Q: What does vdW-DF3-opt2 give for AlB2-type B2Mg (P6/mmm, No. 191)?
A: The density of states within about 0.2 eV of the Fermi level is 0.233 states/eV per atom and the mean Fermi velocity is 8.404 10⁵ m/s.

Q: What does LAK give for Sc2InN3 (P-3m1) (-3.6% biaxial strain in the (0001) plane)?
A: The energy relative to the unstrained cell is 49.31 meV/atom and the mean in-plane stress, positive in tension is -18.88 GPa.

Task: estimate the MACE-MPA-0 (machine-learned potential) result for BaSi2 (P4332, No. 212) ((111)-plane biaxial strain: +1%).
Answer: lowest optical phonon at the zone centre (negative if imaginary) 65.14 cm⁻¹

Q: What does optB88-vdW give for CaS2Sn (P4/mmm, No. 123)?
A: The volume is 24 Å³ per atom.

Q: What does GGA-PBEsol give for Ge2Ni4PdPt3Si2 (I4mm, No. 107)?
A: The energy of formation is -0.6 eV per atom.

Q: What does GGA-PBEsol give for SrRhZn (P4/nmm)?
A: The resistivity at 300 K is 16 μΩ cm.

Q: What does r2SCAN+D3(BJ)-ATM give for H4LuY (P4/mmm, No. 123) (1/1 superlattice)?
A: The resistivity times mean free path, ρλ (along c) is 14.98 10⁻¹⁶ Ω m².

Q: What does GGA-PBEsol give for C2Ge3Si5 (R3m, No. 160)?
A: The volume is 16 Å³ per atom.

Q: What does HISS+SOC give for BiCa2Cs2Sb (P4mm, No. 99)?
A: The elastic Debye temperature is 140.2 K.

Q: What does vdW-DF-C09 give for CuAlS2 (P63/mmc) (-1.2% uniaxial strain along [11-20])?
A: The energy relative to the unstrained cell is 0.870 meV/atom and the uniaxial stress, positive in tension is -1.292 GPa.

Q: What does GGA-PBEsol give for Cu2GeTe3 (Imm2)?
A: The density of states within about 0.2 eV of the Fermi level is 0.179 states/eV per atom, the shear modulus (Hill average) is 23.32 GPa, the Young's modulus (Hill average) is 61.71 GPa, the Poisson's ratio (Hill average) is 0.323, the longitudinal speed of sound in a polycrystal is 3.809 km/s and the transverse speed of sound in a polycrystal is 1.948 km/s.

Q: What does GGA-PBEsol give for CoNi2Al3 (P-3m1)?
A: The resistivity at 300 K is 9 μΩ cm.

Q: What does HSE give for Li3NbO4 (I4/mmm, No. 139)?
A: The calculated band gap is 2.7 eV.

Task: estimate the optPBE-vdW result for ScPdSn (P63mc).
Answer: volume 20 Å³ per atom

Q: What does MACE-MPA-0 (machine-learned potential) give for As3B2Ga4Sb3 (P3m1, No. 156) ((0001)-plane biaxial strain: +1%)?
A: The energy relative to the unstrained cell is 1.318 meV/atom and the mean in-plane stress, positive in tension is 0.923 GPa.

Q: What does PET-MAD-S 1.6 (machine-learned potential) give for Si2TiV2Zr (P4mm, No. 99) (remark: without LO-TO splitting)?
A: The top optical phonon is 404 cm⁻¹.